| formula | symmetry | case | theory | remark | ΔE_sub [eV] |
|---|---|---|---|---|---|
| tetragonal WMoO6 | P4mm | Ta at the W position (TaW), 1 in 4 | r²SCAN | doubtful: it includes the strain energy of another functional's geometry | -0.5 |
| rhombohedral PbSiGe2 | R3m | Bi at the Pb position (BiPb), 1 in 7 | PET-MAD-S 1.6 (machine-learned potential) | - | 0.2 |
| PdIn | Pm-3m | Fe substituting for In, 1 in 16 | GGA-PBEsol | - | 1.4 |
| rhombohedral Pb2STe | R-3m | Cl at the Te position (ClTe), 1 in 7 | SevenNet-0 (machine-learned potential) | - | -1.2 |
| delta-TiH2 | Fm-3m | W at the Ti position (WTi), 1 in 16 | PET-OMat-S (machine-learned potential) | - | 2.1 |
| rhombohedral GeSi7 | R3m | Al at the Ge position (AlGe), 1 in 4 | GGA-PBEsol | - | 0.9 |
| α-PbO2-type SnO2 | - | In at the Sn position (InSn), 1 in 8 | r²SCAN | - | 2.5 |
| trigonal NbSi2C3 | P3m1 | N at the C position (NC) (next to 1 Nb and 3 Si), 1 in 12 | r²SCAN | - | -1.6 |
| tetragonal GaP | I-4m2 | Zn at the Ga position (ZnGa), under +2.4% of biaxial strain in the (001) plane, 1 in 16 | DFT-LDA | doubtful: it includes the strain energy of another functional's geometry | 0.8 |
| MgZnO2 | R-3m | Cl substituting for O, 1 in 14 | GGA-PBEsol | - | 4.8 |
| beta-brass (CuZn) | - | Al at the Zn position (AlZn), 1 in 16 | PET-OMAD-S (machine-learned potential) | - | -0.3 |
| tetragonal HfTiC2 | P4/mmm | O at the C position (OC) (next to 2 Hf and 4 Ti), 1 in 16 | SevenNet-0 (machine-learned potential) | - | -4.4 |
| monoclinic MoAl5 | C2/c | Pb at the Al position (PbAl) (next to 10 Al and 2 Mo), 1 in 30 | r2SCAN+SOC | doubtful: it includes the strain energy of another functional's geometry | 2.7 |
| orthorhombic SrCl2 | Pnnm | Br at the Cl position (BrCl), 1 in 16 | GGA-PBE | - | 0.4 |
| triclinic Pb7S5Te2 | P-1 | Li at the Pb position (LiPb) (next to 5 S and 1 Te), 1 in 14 | WC | doubtful: it includes the strain energy of another functional's geometry | -0.4 |
| tetragonal MgRuSn4 | I4/mcm | Pt at the Ru position (PtRu), 1 in 4 | r²SCAN | doubtful: it includes the strain energy of another functional's geometry | 0.4 |
| rhombohedral ZnGaPS | R3m | Se at the S position (SeS), 1 in 7 | PET-OMat-S (machine-learned potential) | - | 0.2 |
| trigonal GeSi3 | P3m1 | Al at the Ge position (AlGe), under -1.5% of biaxial strain in the (0001) plane, 1 in 9 | PET-OMat-S (machine-learned potential) | - | 0.6 |
| trigonal HfZrS4 | P-3m1 | P at the S position (PS) (next to 3 Hf), under +1.5% of biaxial strain in the (0001) plane, 1 in 16 | PBE+D3(BJ) | - | 2.8 |
| 4H-SnS2 | P63mc | As substituting for S (site 1 of 2), 1 in 16 | PBE+D3(BJ) | - | 2.0 |
| MnP-type FeP | Pnma | Se at the P position (SeP), under +4.5% of biaxial strain in the (001) plane, 1 in 16 | GGA-PBEsol | - | 1.2 |
| P2-NaCoO2 | P63/mmc | Mn substituting for Co, 1 in 8 | AM05 | doubtful: it includes the strain energy of another functional's geometry | -1.2 |
| InAlO3 | R3c | Ge substituting for Al, 1 in 8 | GGA-PBE | - | 5.0 |
| pyrite-type PtSb2 | - | Si at the Sb position (SiSb), 1 in 32 | r2SCAN+D3(BJ)-ATM | doubtful: it includes the strain energy of another functional's geometry | 0.6 |